Lu<sub>2</sub>PN (space group P4/mmm, #123) by DFT-PBE → incompressibility 111 GPa
Al4P3Sb (space group Amm2) by DFT-r2SCAN → volumetric mass density 2.971 g cm⁻³, mean nearest-neighbour distance 2.408 angstrom, lattice parameter a 3.991 angstrom, lattice parameter b 7.997 angstrom, cell parameter along the c axis 11.30 angstrom, mean distance between the aluminum site and the 4 closest atoms 2.449 angstrom
zinc-blende Si<sub>0.5</sub>Ge<sub>0.5</sub> by DFT-r2SCAN → formation enthalpy 0.0 eV/atom
Zr<sub>6</sub>CN<sub>3</sub> (space group R3, #146), +2.25% uniaxial strain along [0001] by DFT-PBE → mean transverse strain ε<sub>trans</sub> -0.539 %
cubic Ag2O (space group Pn-3m), +1.6% biaxial strain in the (001) plane, other dimensions held by MACE-MPA-0+D3(BJ) (machine-learned potential) → ΔE vs. the undeformed cell 3.812 meV/atom, avg. in-plane stress (+ = tension) 2.038 GPa
FeTaSe<sub>4</sub> (space group P-6m2, #187), no spin by rVV10 → volume 21 A^3/atom
GeBi<sub>2</sub>Te<sub>4</sub>, freestanding sheet, +2% uniaxial strain along a shortest lattice vector by DFT-r2SCAN → orientationally averaged effective hole mass (harmonic average) 0.528 mₑ, ΔE vs. the undeformed cell 2.088 meV/atom, uniaxial stress (tension positive) 1.508 N/m
NaMnVF<sub>6</sub> (space group P4<sub>2</sub>nm, #102), +0.5% biaxial strain in the (001) plane by DFT-r2SCAN → volume 13 A^3/atom